[r2SCAN meta-GGA] N_O in the TiN(001)/a-HfO2/TiN(001) stack, 2.4 Å from the electrode's outer plane at interface 1, at a site bonded to 2 Hf + 1 Ti, 8.6×10¹³ per cm² (remark: one site in one model; includes another atom's leaving its site; includes a wider rearrangement of the stack; not checked against measurements): formation energy at the electrode's Fermi level (against N2 molecules and O2 molecules) = 1.75 eV
[ωB97X-D3(BJ)] gaseous BCl2(dmae), name: dichloro(2-dimethylaminoethoxy)borane: Hirshfeld charge on the B atom = 0.12 e, least positive Hirshfeld charge on one Cl atom = -0.19 e, most positive Hirshfeld charge on one Cl atom = -0.16 e, Hirshfeld charge on the 2-dimethylaminoethoxo ligand = 0.22 e
[DFT-LDA] rutile-structured TiO2, (111) film strained 25% of the way to the lattice of SnO2, space group C2/c, the ideal rutile cell's axes a ≤ b, single domain at 0 K and fixed strain (remark: the same calculation in r2SCAN+rVV10 missed its lab check; its symmetry isn't settled; undoped rutile TiO2 comes out much too soft): mean static permittivity = 640, static permittivity normal to the film = 388, static permittivity along a = 398, static permittivity along b = 398, static permittivity along c = 1110
[scalar-relativistic r2SCAN] isolated neutral Hg–Tl diatomic system, lowest electronic state found, classical scattering by the repulsive part of the potential, by centre-of-mass energy (remark: not checked against measurements): momentum-transfer cross section (at 100 eV) = 6.30 Å², momentum-transfer cross section (at 300 eV) = 4.18 Å², momentum-transfer cross section (at 1000 eV) = 2.45 Å², momentum-transfer cross section (at 3000 eV) = 1.41 Å²
[r2SCAN meta-GGA] S substituting for Sc at the coincidence interface of Al3Sc(111) with N-terminated TiN(111), most stable site, one solute atom per 0.87 nm², matched at 1:4 surface cells, rotated by 0°, TiN strained by -3.4% and -3.4% (remark: an idealized interface, with no sites tried inside the TiN): shortest S-Al distance from the solute = 2.37 Å, shortest S-N distance from the solute = 3.15 Å, Bader charge of the S solute = -1.75 e, Voronoi volume of the S solute = 16.5 Å³
[B2GP-PLYP-D3(BJ)//ωB97X-D3(BJ)] gas-phase dissociation Sb(vinyl)Cl2 → Sb(vinyl)Cl + Cl (remark: not checked against measurements): bond dissociation energy at 0 K = 3.33 eV
[r2SCAN meta-GGA] β-silicon nitride, N-on-Si antisite defect, net spin 0 μB at charge -1 and 1 μB at charge -2 (remark: such energies were too low in their lab check): vertical emission energy if radiative (electron capture at charge -1) = 1.66 eV, vertical photoionization energy (electron release from charge -2) = 3.55 eV, vertical emission energy if radiative (hole capture at charge -2) = 1.44 eV, vertical photoionization energy (hole release from charge -1) = 3.33 eV
[rev-vdW-DF2//r2SCAN+rVV10] CuCl2(001) slab, reaction Cu* + 2 Cl* + 2 PMe3(g) → Cu vacancy + CuCl2(PMe3)2(g) at a top Cu atom (originally bonded to 4 Cl), 1.67 nm² cell (remark: not checked against measurements; a lower magnetic state may exist; its electronic state is in doubt): overall reaction energy per atom removed = 0.12 eV